Simulation summary

Crystal	Case	Method	Remark	Segregation energy relative to the slab center (negative = favorable) [eV per Ti]
free-standing (001) slab of antipolar orthorhombic (Pbca) HfO2 with 6 cation layers	clean film indexed on a 10.0 × 5.2 × 5.0 Å cell, 1 Ti_Hf per 52 Å² surface supercell, dopants just beneath the outermost cation layer	r²SCAN on r²SCAN+rVV10 geometries	the same calculation in r2SCAN+rVV10 missed its lab check	-0.032